Calculated properties

Bi4 K1 Mg4 Rb3 [I4mm] by DFT-PBEsol → V/N 34.6 Å3/atom